DFT results

Task: estimate the DFT (PBEsol) result for WMo3N4 [P-6m2].
Answer: a 2.834 Å and c 11.33 Å